DFT results

DFT (PBEsol) predicts that a (111)-oriented surface of orthorhombic Zr2Ga3 in Fdd2 has a surface energy of 1.87 J/m². r2SCAN meta-GGA predicts that GdFe3Al9 in C2/m has a volume per atom of 15.1 A^3/atom. r2SCAN meta-GGA predicts that triclinic Ti16Sn3VO40 in P1 has a ΔE_f of -3.04 eV/atom. DFT (PBEsol) predicts that In3Se4 in R-3m has a total magnetic moment per atom of 0.00 μB per atom. r2SCAN meta-GGA gives a (001)-oriented surface of tetragonal CrPd6Te2 in I4mm a r2SCAN energy change on adsorption of H2S without dissociation of -0.41 eV. r2SCAN+U predicts that cubic V3MoO6 in Ia-3 has a volume per atom of 10.9 A^3/atom. r2SCAN meta-GGA gives orthorhombic HoNi5Ga7 in Imm2 a bulk elastic modulus of 139 GPa. r2SCAN meta-GGA predicts that monoclinic Ni5O6 in C2/m has an elongation of the equilibrium crystal shape of 1.01, a particle flatness (Wulff model) of 1.131, a fraction of the Wulff shape covered by the predominant {hkl} family of 52 %, a weighted surface energy of the Wulff shape of 1.05 J/m² and an E_form (5 nm NP) of -1.015 eV/atom. r2SCAN meta-GGA predicts that a neutral Te vacancy in CuGa2AsTe2 in I-4m2 (Te-rich) has a ΔE_f of 2.61 eV. r2SCAN meta-GGA gives orthorhombic CaNi2Cu3 in Cmmm an average vacancy-set energy of 1.40 eV. r2SCAN meta-GGA predicts that the neutral Ba vacancy in triclinic Ba2P2TeO9 in P-1 (Ba-rich) has a ΔE_f of 9.88 eV. r2SCAN meta-GGA predicts that rhombohedral BaCa2(AsO4)2 in R-3 has a bulk elastic modulus of 88 GPa. DD-RSH-CAM with spin-orbit coupling predicts that Cd3TeO6 in P21/c has a calculated DD-RSH-CAM minimum direct gap minus fundamental gap of 0.00 eV. HSE06 hybrid DFT predicts that wurtzite zinc monoselenide in P6_3mc has a calculated band gap of 2.52 eV. In experiments on it, the band gap is 2.8 eV (wurtzite). r2SCAN+rVV10 predicts that CeNdS2 in R-3m has an elongation of the equilibrium crystal shape of 1, a particle flatness (Wulff model) of 1.001, a fraction of the Wulff shape covered by the predominant {hkl} family of 98 %, a weighted surface energy of the Wulff shape of 0.87 J/m² and an E_form (5 nm NP) of -2.163 eV/atom. r2SCAN meta-GGA gives the (01-13) surface of Fe7Co2 in P-3m1 a WF of 4.90 eV.